Calculated properties

Compound, Symmetry, Case, Theory, Remark, Result
formation of cyclo[CCCHCHCH]* and H* from cyclo[CCHCHCHCH]* on the Si termination of PtSi(011) (lattice constants b < a < c), -, -, RPBE//rev-vdW-DF2, not checked against measurements, "energy change of the surface reaction, each species adsorbed on its own -0.06 eV"
the first transition state in the aqueous cleavage of the In-O bond of In(OH)2(H2O)-OIn(OH)2(H2O) (a cluster model of In2O3) by NH2OH (by its O), -, "3 further explicit waters, etchant at 1 mol/L, a path on which the metal first binds the new group; at this point: In-O forms", ωB97M-V/SMD//B3LYP-D4, -, Wiberg bond index (WBI) for the In-O bond to the departing group 0.41; net atomic charge of the indium centre from intrinsic atomic orbitals 1.62 e; leaving-oxygen IAO charge -0.88 e; Wiberg index of the developing In···O bond 0.08
gas-phase dissociative electron attachment e⁻ + AlMe(vinyl) → Al(vinyl)⁻ + CH3, -, -, r²SCAN-D4//ωB97X-D3(BJ), not checked against measurements, thermochemical threshold at 0 K 1.58 eV
CHNH2* → CNH2* + H* on the Si-terminated C54-TiSi2(111) surface, -, -, rev-vdW-DF2, not checked against measurements, "energy change of the surface reaction, each species adsorbed on its own 0.32 eV"
TS2 for cleavage of the Sc–N bond of the ScN model cluster Sc(OH)2(H2O)-NHSc(OH)2(H2O) by HF in water, -, "3 further explicit waters, etchant at 1 mol/L, a path on which the metal first binds the new group; at this point: Sc-N breaks and H transfer", B3LYP-D4/C-PCM, -, distance between the central Sc and the leaving N 2.936 Å; magnitude of the imaginary frequency ν‡ 150 cm^-1
orthorhombic ScRuSi, -, -, DFT-PBEsol, not checked against measurements, Fermi surface area (both spin channels included) 22.7 Å⁻²; vF (Fermi-surface average) 2.82 ×10⁵ m/s; density of states at the Fermi level 0.872 states/(eV atom)
"InGaZnO4 (amorphous, quench rate = 3 K/ps)", -, "random atom, defect-free", HSE06 ΔSCF on r²SCAN geometries, not checked against measurements; a learned potential made the glass, "mean core-level binding-energy shift ΔEB of O 1s (3 sites bonded to 1 Ga and 3 Zn, zero at the O average of the defect-free film) 0.11 eV; mean core-level binding-energy shift ΔEB of O 1s (5 sites bonded to 2 In and 1 Ga, zero at the O average of the defect-free film) -0.29 eV; mean O 1s core-level binding-energy shift over the 4 sites bonded to 2 In, 1 Ga and 1 Zn (relative to the O mean in the defect-free film) -0.13 eV; mean core-level binding-energy shift ΔEB of O 1s (3 sites bonded to 3 In and 1 Ga, zero at the O average of the defect-free film) 0.11 eV; mean core-level binding-energy shift ΔEB of O 1s (6 sites bonded to 1 In and 2 Ga, zero at the O average of the defect-free film) 0.20 eV; mean O 1s core-level binding-energy shift over the 6 sites bonded to 1 In, 1 Ga and 1 Zn (relative to the O mean in the defect-free film) -0.15 eV"
a 6-atom Au cluster on bare GaAs(110), -, unreacted with the surface, HSE06+D3(BJ)//r²SCAN+rVV10, the same calculation in r2SCAN+rVV10 missed its lab check; the flat form isn't level, energy of the heaped or upright form less the flat-lying form 0.39 eV
amorphous Ga-Zn oxide (Ga:Zn = 2:1), -, "O atom (bonded to 2 Ga and 2 Zn at 1.86 to 2.13 Å), defect-free, quenched sample 1", LAK on r²SCAN geometries, such values missed their lab check; a learned potential made the glass, oxygen-17 quadrupolar coupling C_Q -1.66 MHz
clean TiN(100), -, "reaction MoF6 → MoF5* + F* at a full inhibitor layer of aniline (bound by aniline → C6H6N* + ½ H2; 4.5 per nm²), 1.78 nm² cell, gas at 10 Pa", transition-state theory on rev-vdW-DF2//r²SCAN+rVV10, "not checked against measurements; from a constrained structure, not a true saddle; the adsorbed precursor is ionized, so this holds only at about one per cell; the rate leaves out the wait in a deeper state, so may be far too fast; the top may be a constrained point on the way into the layer; with estimated vibrations", "activation energy for reaction out of the adsorbed state from the Arrhenius equation at 400 °C 1.77 eV; log10 of the first-order rate constant for reaction of the adsorbed species, in s⁻¹, at 400 °C -1.1"
OH-terminated amorphous HfO2 (6.7 OH nm⁻²), -, "surface O atom (bonded to 2 H and Hf; donating an H bond to O; 1.1 Å below the adsorbate-free surface's top heavy atom) beside intact adsorbed TaCl5, coverage 0.84 per nm²", PBEsol ΔSCF on r²SCAN+rVV10 geometries, "its lab check passed, but had no case like this; one small patch, and a learned potential made the glass; a bond of the surface opens", "O 1s binding energy (referenced to the vacuum level of the adsorbate-free surface, calibrated to one measured line) 537.95 eV; EB(O 1s) − EB(substrate O 1s) 3.44 eV"
Si(111) terminated with one H per outermost Si atom, -, "etch step (*Si)Si(OH)3 + OH(g) → *Si• + Si(OH)4(g) (OH• breaking the last Si-Si back bond; once the site has reacted with 2 H2O), 1.15 nm² cell", HSE06-D3(BJ)//r²SCAN+rVV10, this method missed its lab check on barriers; its electronic state is in doubt; no saddle was found; semilocal DFT tends to lower or remove radicals' barriers, "effective barrier including desorption, defined as the largest rise from any state to a later state 0.51 eV"
TaF4 on the Al-terminated (110) surface of Al3Ta, -, -, r²SCAN+rVV10//rev-vdW-DF2, the same calculation in rev-vdW-DF2 missed its lab check on binding energies, adsorption free energy in the harmonic approximation at 200 °C and 10 Pa -1.90 eV; adsorption free energy in the harmonic approximation at 300 °C and 10 Pa -1.61 eV; adsorption free energy in the harmonic approximation at 400 °C and 10 Pa -1.33 eV
wurtzite AlN alloyed with Lu at 33.3% of the cation sites, -, "(0001) film at -2% biaxial strain, one quasi-random Al32Lu16N48 cell", DFT (LDA), not checked against measurements, "ε⊥^S (static, E ⊥ c) 9.51; εzz (static, z ∥ c) at constant strain 11.54"
"m-HfO2 (-111) slab in vacuum (P21/c, 6 cation layers)", -, "bare, doped with 1 Al for Hf and 1 interstitial H per 44 Å² cell, dopants in the outermost cation layer", r²SCAN+rVV10, this method missed its lab check, ΔE_seg vs. mid-slab site (< 0 if segregation is favored) -1.322 eV per Al
SiIN(CH3)2 adsorbed on Si-terminated hexagonal MoSi2(10-11), -, -, RPBE//rev-vdW-DF2, the same calculation in rev-vdW-DF2 missed its lab check, "formation energy, gas references CH4, NH3, SiH4, HI and H2 0.96 eV"
reaction SnH3I(g) + e⁻ → SnH3⁺(g) + I(g) + 2e⁻, -, -, ωB97M-V//ωB97X-D3(BJ), not checked against measurements, thermochemical threshold at 0 K 10.25 eV
interstitially incorporated Y in amorphous Si3N4, -, mean over cells' lowest sites, r²SCAN+rVV10 on r²SCAN geometries, not checked against measurements; a learned potential made the glass; the guest binds to a flaw of the glass in some cells; an electronic state is unsure; charge or spin leaves the guest in some cells, (+/0) charge transition level above the VBM 2.27 eV
the gas-phase dissociative electron attachment e⁻ + LaBr2 → LaBr + Br⁻, -, -, r²SCAN-D4//ωB97X-D3(BJ), not checked against measurements; a ground state's spin is unsure, thermochemical threshold at 0 K 1.27 eV
the gas-phase dissociative ionization e⁻ + Co(CO)2(NO)(N2) → Co(CO)2(NO)⁺ + N2 + 2 e⁻, -, -, PBE0-D3(BJ)//ωB97X-D3(BJ), not checked against measurements, thermochemical threshold at 0 K 8.14 eV
rock-salt MgO, -, "S dopant on an O site, net spin 0 μB at charge +4 and 1 μB at charge +3", DFT (r2SCAN), "one charge is never the lowest (negative U); the spin is unsure; an unsure charge correction; one vibration describes it poorly; one charge would lose its carrier to a band; from an extrapolated curve; such barriers missed their lab check, and real ones can be far lower", "electron capture barrier Eb (classical, CCD, initial charge state q = +4) 1.30 eV; non-radiative electron-capture barrier by Marcus theory, starting from charge state +4 0.51 eV; Marcus barrier for valence-band hole capture by the +3 charge state 0.97 eV"
"In-Ga-Zn oxide (amorphous, 2:1:2 metal atomic ratio)", -, "H atom (neighbours Ga at 1.65 Å (which has 3 O), Zn at 1.66 Å (3 O); nearest O at 2.72 and 2.83 Å) at an O vacancy holding one H (charge -1; as H on metal; the missing O was bonded to 1 In, 1 Ga and 1 Zn; nearest metals Ga at 1.8 Å, Zn at 2.0 Å, In at 2.5 Å, Zn at 3.0 Å and Zn at 3.3 Å)", DFT (r2SCAN), "such values missed their lab check, which had only other elements; a learned potential made the glass; it may ionize in a larger cell; metals trap two of the electrons, and in HSE06 such forms are almost never as stable as charge +1; includes a lasting rearrangement of the glass", NQCC C_Q for ²H 0.091 MHz; quadrupolar asymmetry parameter ηQ 0.15
the reaction CH2CCHCH* + O* → CH2CCHC* + OH* on Rh(111), -, -, harmonic transition-state theory on r²SCAN+rVV10//rev-vdW-DF2, the same calculation in rev-vdW-DF2 missed its lab check on barriers; the slab's lower magnetic state isn't used, log10 of the forward reaction rate per site in s⁻¹ at unit coverages and 200 °C -0.6; log10 of the forward reaction rate per site in s⁻¹ at unit coverages and 300 °C 1.9; log10 of the forward reaction rate per site in s⁻¹ at unit coverages and 400 °C 3.6; log10 of the backward rate constant in site⁻¹ s⁻¹ at 300 °C and unit coverages 3.4
ScAl7N8, "Cm, No. 8", "Zr dopant on a Sc site, an ordered alloy", DD-RSH-CAM, a lower state may be missing; a further charge may be stable; this method missed its lab check, most positive thermodynamically stable charge state 1 e